First-principles data

TlGa₃Al₄ (space group R3̄m, no. 166) / GGA-PBEsol (remark: doubtful: the cell and its end members may not have kept one structure) / energy of mixing from GaAl and TlAl in the R-3m structure 52.20 meV/atom